We ran GFN1-xTB (tight binding) on SiSn [No. 166] and found that its shear modulus (VRH average) is 15.79 GPa, its VRH Young's modulus is 43.07 GPa, its elastic modulus C11 is 69.79 GPa, its elastic modulus C12 is 42.27 GPa, its elastic modulus C13 is 36.63 GPa and its elastic modulus C33 is 109.6 GPa.